Simulation summary

transition-state theory on r²SCAN+rVV10 predicts that the reaction N-SiH2(NEt2)* + NH2 → N-SiH2(NH2)* + NEt2 (ligand's substitution by a radical; following N-H* + SiH2(NEt2)2 → N-SiH2(NEt2)* + HNEt2; the grafted Si is bonded to one NH of the surface) on β-Si3N4 (0001) surface with NH2 and NH densities of 6.0 and 6.0 nm⁻², respectively (1.50 nm² cell) (remark: not checked against measurements) has a decadic logarithm of the rate per available site in 1/s, from the gas phase over the barrier, at 1 Torr and 100 °C of 2.1, a decadic logarithm of the rate per available site in 1/s, from the gas phase over the barrier, at 1 Torr and 200 °C of 2.1, a decadic logarithm of the rate per available site in 1/s, from the gas phase over the barrier, at 1 Torr and 300 °C of 2.0, a decadic logarithm of the rate per available site in 1/s, from the gas phase over the barrier, at 1 Torr and 400 °C of 2.1, a base-10 logarithm of the rate constant (s⁻¹) at 100 °C, with the start of the path as the reference state of 8.0 and a base-10 logarithm of the rate constant (s⁻¹) at 200 °C, with the start of the path as the reference state of 8.6.
transition-state theory on HSE06-D3(BJ)//r²SCAN+rVV10 predicts that the reaction PCl3(g) → PCl2* + Cl* (dissociative adsorption) at two bonded surface atoms (bare Ge and bare Ge) on H-covered Ge(110) surface, apart from the reacting sites (1.36 nm² cell) (remark: r2SCAN+rVV10 missed its lab check on barriers; a lower path may exist) has a decadic logarithm of the rate per available site in 1/s, from the gas phase over the barrier, at 1 Torr and 300 °C of 2.1, a decadic logarithm of the rate per available site in 1/s, from the gas phase over the barrier, at 1 Torr and 400 °C of 2.0, a decadic logarithm of the rate per available site in 1/s, from the gas phase over the barrier, at 1 Torr and 500 °C of 1.9, a base-10 logarithm of the rate constant (s⁻¹) at 300 °C, with the adsorbed state as the initial state of 7.8, a base-10 logarithm of the rate constant (s⁻¹) at 400 °C, with the adsorbed state as the initial state of 8.6 and a base-10 logarithm of the rate constant (s⁻¹) at 500 °C, with the adsorbed state as the initial state of 9.1.
transition-state theory on rev-vdW-DF2//r²SCAN+rVV10 predicts that the reaction O-Fe(iPr-amd)* + NH3 → O-Fe(NH2)* + HiPr-amd (co-reactant's ligand exchange; following O-H* + Fe(iPr-amd)2 → O-Fe(iPr-amd)* + HiPr-amd; the grafted Fe is bonded to one O and one OH of the surface; iPr-amd = N,N'-diisopropylacetamidinato) on α-cristobalite SiO2(101) surface with a single-silanol density of 4.9 nm⁻² (1.63 nm² cell) (remark: r2SCAN+rVV10 missed its lab check on barriers; the products lie above the transition state) has a decadic logarithm of the rate per available site in 1/s, from the gas phase over the barrier, at 1 Torr and 100 °C of 3.7, a decadic logarithm of the rate per available site in 1/s, from the gas phase over the barrier, at 1 Torr and 200 °C of 3.4, a decadic logarithm of the rate per available site in 1/s, from the gas phase over the barrier, at 1 Torr and 300 °C of 3.2, a decadic logarithm of the rate per available site in 1/s, from the gas phase over the barrier, at 1 Torr and 400 °C of 3.0, a base-10 logarithm of the rate constant (s⁻¹) at 100 °C, with the adsorbed state as the initial state of 3.7 and a base-10 logarithm of the rate constant (s⁻¹) at 200 °C, with the adsorbed state as the initial state of 5.5.
transition-state theory on RPBE//r²SCAN+rVV10 predicts that the etch step F(g) → F (on its neighbour Si), with the surface's C-Si parted (the first reaction of F• near the C-Si back bond of (*Si)3CF) on fully F-passivated 4H-SiC(000-1) surface, with one F bonded to every outermost C atom (0.98 nm² cell) (remark: r2SCAN+rVV10 missed its lab check on barriers; another bond may react more easily; on the hexagonally stacked one of this polytype's two terraces; semilocal DFT tends to lower or remove radicals' barriers) has a log10 of the rate in s⁻¹ at which a free site reacts over the barrier with the gas at 1 Torr, 25 °C of 2.4, a log10 of the rate in s⁻¹ at which a free site reacts over the barrier with the gas at 1 Torr, 250 °C of 3.2, a log10 of the rate in s⁻¹ at which a free site reacts over the barrier with the gas at 1 Torr, 600 °C of 3.7 and a base-10 logarithm of the forward rate constant in s⁻¹ at 25 °C, with the adsorbed state as the initial state of 8.4.
transition-state theory on r²SCAN+rVV10 predicts that the etch step CH3F(g) → CH3 (on 1 Ta) + F (on 1 Ta) (CH3F breaking its C-F bond) on bare cubic TaN(100), distorted (1.54 nm² cell) (remark: not checked against measurements; its electronic state is in doubt; the ideal slab's distortion is peculiar to this cell) has a log10 of the rate in s⁻¹ at which a free site reacts over the barrier with the gas at 1 Torr, 25 °C of 3.8, a log10 of the rate in s⁻¹ at which a free site reacts over the barrier with the gas at 1 Torr, 250 °C of 3.5, a log10 of the rate in s⁻¹ at which a free site reacts over the barrier with the gas at 1 Torr, 600 °C of 3.6, a base-10 logarithm of the forward rate constant in s⁻¹ at 25 °C, with the adsorbed state as the initial state of 6.1, a base-10 logarithm of the forward rate constant in s⁻¹ at 250 °C, with the adsorbed state as the initial state of 9.2 and a base-10 logarithm of the forward rate constant in s⁻¹ at 600 °C, with the adsorbed state as the initial state of 11.0.
transition-state theory on r²SCAN+rVV10 predicts that the etch step CHF3(g) → CHF2 (on 1 As) + F (on 1 Ga) (CHF3 breaking its C-F bond) on clean GaAs(110) surface (1.35 nm² cell) (remark: not checked against measurements) has a log base 10 of the number of barrier crossings per second per open site from the gas at 25 °C and 1 Torr of -13.9, a log base 10 of the number of barrier crossings per second per open site from the gas at 250 °C and 1 Torr of -7.2, a log base 10 of the number of barrier crossings per second per open site from the gas at 600 °C and 1 Torr of -3.3, a log10 of the forward rate constant (s⁻¹) at 25 °C, starting from the adsorbed reactant of -8.2, a log10 of the forward rate constant (s⁻¹) at 250 °C, starting from the adsorbed reactant of 0.2 and a log10 of the forward rate constant (s⁻¹) at 600 °C, starting from the adsorbed reactant of 4.8.
transition-state theory on r²SCAN+rVV10 gives the reaction GeH3CH3(g) → GeH2CH3* + H* (dissociative adsorption) at neighbouring atoms of two dimers in one row (bare Si and bare Si) on otherwise H-terminated Si(001)-(2×1) (2.36 nm² cell) (remark: this method missed its lab check on barriers) a decadic logarithm of the rate per available site in 1/s, from the gas phase over the barrier, at 1 Torr and 400 °C of 3.5, a decadic logarithm of the rate per available site in 1/s, from the gas phase over the barrier, at 1 Torr and 600 °C of 3.2, a decadic logarithm of the rate per available site in 1/s, from the gas phase over the barrier, at 1 Torr and 800 °C of 3.0, a decadic logarithm of the rate per available site in 1/s, from the gas phase over the barrier, at 1 Torr and 1000 °C of 2.9, a base-10 logarithm of the rate constant (s⁻¹) at 400 °C, with the adsorbed state as the initial state of 11.5 and a base-10 logarithm of the rate constant (s⁻¹) at 600 °C, with the adsorbed state as the initial state of 11.6.